A (110) slab of Hf1 Ir1 Mn1 Rh1 [F-43m, no. 216] (6.6 Å thick film) was studied in HISS (remark: doubtful), where its spin polarization near EF equals -49.72 %. A film with its surfaces parallel to the (100) planes of Ca1 Ru1 Sn1 (about 9 Å thick, orientation given in the ordered crystal's axes, with cadmium in place of the outermost calcium) was studied in LDA, where its calculated band gap equals 0.00 eV. Within SevenNet-l3i5 (machine-learned potential), S1 Sc6 Se5 [C2/m, no. 12] is found to have a compression modulus of 78 GPa. Ni1 Si2 Y2 [C2/m, no. 12] was studied in r2SCAN, where its average DOS within approximately ±0.4 eV of the Fermi level equals 0.614 states/eV per atom. Cd2 Mg1 O5 Zn2 [I-4m2, no. 119] was studied in SCAN+rVV10, where its calculated max. energy gap near EF equals 0.741 eV and its calculated energy gap between occupied and unoccupied states equals 0.741 eV. Within r2SCAN+D3(BJ), neutral V_S in Cd5 S4 Se1 [I-4, no. 82] (vs. pure elements, 30 atoms/cell) is found to have an E_f of 3.15 eV. Ru_Si in diamond cubic silicon (1-in-54 replacement) was studied in LDA (remark: doubtful), where its substitution energy E_sub equals 1.27 eV. A neutral Pt vacancy in LaPt2Al3 [P6/mmm] (36-atom cell, from the pure elements) was studied in MACE-MPA-0 (machine-learned potential), where its E_f equals 2.31 eV. Tin-site rhenium in Cu3Au-type Pt<sub>3</sub>Sn (site fraction 1/8) was studied in WC (remark: doubtful), where its net magnetic moment of the simulation cell (spin only) equals 2.026 μ_B. Within PBEsol, ilmenite iron(II) titanate is found to have an optical reflectivity at a wavelength of 589 nm of 27.20 %, an optical constant n at 589 nm of 2.870, an extinction coefficient k at 589 nm of 0.891, an optical constant n at 193 nm of 1.928 and an extinction coefficient k at 193 nm of 1.202. In experiments on it, the refractive index is 2.7 (ilmenite, at 589 nm, in the basal plane). Within HSE06, neutral V_N (site 4 of 4) in N8 Sc5 Y3 [P2/m, no. 10] (vs. pure elements, 32 atoms/cell) (remark: doubtful: it includes the strain energy of another functional's geometry) is found to have an E_f of 3.66 eV. Neutral V_F in a sheet of Br2 F1 Y1 (36-atom host supercell) was studied in PBEsol, where its E_vac − E_VBM equals 4.00 eV. Within BEEF-vdW, Fe substituting for Co in Ti2Mn2IrCoGe2 [P-4m2] (1 in 4) (remark: doubtful: it includes the strain energy of another functional's geometry) is found to have a substitution energy E_sub of 0.08 eV. Sb_Ge in Co7 Ge6 Ti4 [Im-3m, no. 229] (Sb doping level: 8.33%) was studied in HSE06, where its average DOS within approximately ±0.4 eV of the Fermi level equals 0.535 states/eV per atom. Within r2SCAN, a (001) slab of Cr2 Rh5 [C2/c, no. 15] (16.9 Å thick film) (remark: doubtful) is found to have a surface energy γ of 1.70 J/m^2. Neutral V_Cd (site 4 of 4) in Cd4 Mg2 Se1 Te5 [P3m1, no. 156] (48-atom host supercell) was studied in r2SCAN+D3(BJ), where its calculated max. energy gap near EF equals 1.075 eV and its calculated energy gap between occupied and unoccupied states equals 0.000 eV. A (10-11) slab of Ge6 Ni6 V1 [P6/mmm, no. 191] (3.8 Å thick film) was studied in r2SCAN, where its magnetization M equals 0.30 μB/atom. A (110) slab of In1 Y2 Zn1 [Fm-3m, no. 225] (7.7 Å thick film) was studied in TM (remark: doubtful: it includes the strain energy of another functional's geometry), where its surface energy γ equals 1.24 J/m^2. Ga1 In1 Rh3 S2 [R-3m, no. 166] was studied in r2SCAN, where its average DOS within approximately ±0.4 eV of the Fermi level equals 0.382 states/eV per atom, its Voigt–Reuss–Hill shear modulus equals 54.19 GPa, its VRH Young's modulus equals 141.5 GPa, its c11 equals 217.5 GPa, its c12 equals 80.23 GPa and its c13 equals 73.38 GPa. Within r2SCAN, a (001) slab of Hf3 Ni2 Zn9 [Immm, no. 71] (10.9 Å thick film) is found to have a surface energy γ of 1.53 J/m^2. Within HSE06, a (001) slab of Ni1 Ti1 [Pnma, no. 62] (10.1 Å thick film) is found to have an average DOS within approximately ±0.2 eV of the Fermi level of 0.618 states/eV per atom. A (0001) slab of In3 Mg4 [P6_3/m, no. 176] (5.3 Å thick film) was studied in LDA, where its calculated band gap equals 0.00 eV. A (010) slab of Ru1 Ti2 [Cmcm, no. 63] (13.2 Å thick film) was studied in HSE06 (remark: doubtful: it includes the strain energy of another functional's geometry), where its surface energy γ equals 2.74 J/m^2. Within r2SCAN, Se_Te in Co2 Pt1 Te4 [I4_1/amd, no. 141] (1-in-16 replacement) is found to have an average DOS within approximately ±0.4 eV of the Fermi level of 0.413 states/eV per atom.